Simulation summary

BaY2Se3 (space group P-3m1) / r²SCAN+rVV10 / visible light transmission (VLT) through a 10 nm film: 88 % / hyperbolic bandwidth: 0.00 eV / mean imaginary part of the interband dielectric function from 800 to 2500 nm: 12